Simulation summary

Formula  Symmetry  Functional  Result
Y2NiAuC  P4/mmm, #123  r²SCAN  occupation n_4d per Y atom 2.1; occupied Y 4d band center relative to the Fermi level -2.86 eV; occupation n_3d per Ni atom 8.7; occupied Ni 3d band center relative to the Fermi level -2.54 eV; occupation n_5d per Au atom 9.6; occupied Au 5d band center relative to the Fermi level -5.16 eV
RaScAtO6  P312  r²SCAN  At–O nearest-neighbor distance 2.00 angstrom; Sc–O nearest-neighbor distance 2.12 angstrom; Ra–O nearest-neighbor distance 2.80 angstrom
ordered NaInTe1.5S0.5  C2, #5  r2SCAN+rVV10  energy above the convex hull 39 meV/atom; cohesive energy of the solid 3.06 eV atom⁻¹; theoretical density 4.25 g/cm3; spin-orbit-corrected formation energy per atom -0.785 eV atom⁻¹
B2 TiPt  Pm-3m  r²SCAN  average Bader volume per Ti atom 9.5 Å3; average Bader volume per Pt atom 22.1 Å3
Rb2CuBr5  I4mm  r2SCAN+rVV10 shifted to the HSE06 gap  refractive index for 589 nm light polarised normal to the c axis 1.00; refractive index along the c axis at 589 nm 1.54
MgI2·2H2O  C2/m, #12  r2SCAN+rVV10  electric field gradient Vzz at Mg -3.07 ×10²¹ V/m²; ηQ(Mg) 0.09; absolute value of the nuclear quadrupole coupling constant of magnesium 14.8 MHz; highest NQR transition frequency for Mg 4.42 MHz; electric field gradient Vzz at O -15.8 ×10²¹ V/m²; ηQ(O) 0.64
LiTl3Mn2Cl9  P-3m1, #164  r²SCAN  Curie point temperature 270 K; magnetic ordering temperature in the mean-field approximation 493 K; Weiss temperature 493 K; width of the magnon spectrum 99 meV
NaOH·4H2O  C2, #5  HSE  calculated min. direct gap 6.65 eV; calculated band-gap energy (incl. SOC) 6.47 eV